When Al(CH₃)I₂ on Al-terminated θ-CuAl₂(001) is calculated with rev-vdW-DF2, the shortest bond from adsorbate Al to surface Al is 2.57 Å, the shortest bond from adsorbate I to surface Al is 2.80 Å, the Al-C bond length within the adsorbate is 1.97 Å, the C-H bond length within the adsorbate is 1.10 Å and the Al-I bond length within the adsorbate is 2.75 Å.
When AlHI₂ adsorbed on the Al-terminated Al₃Ta(110) surface is calculated with rev-vdW-DF2, the shortest bond from adsorbate Al to surface Al is 2.63 Å, the shortest bond from adsorbate Al to surface Ta is 2.69 Å, the shortest bond from adsorbate H to surface Al is 1.77 Å, the shortest bond from adsorbate I to surface Al is 2.92 Å, the Al-H bond length within the adsorbate is 1.77 Å and the Al-I bond length within the adsorbate is 2.66 Å.